DFT results

According to GLLB-SC, Cd3 Se2 Te2 Zn1 (Cm, No. 8) (-2% uniaxial deformation along [001]) has a calculated smallest direct gap of 1.206 eV.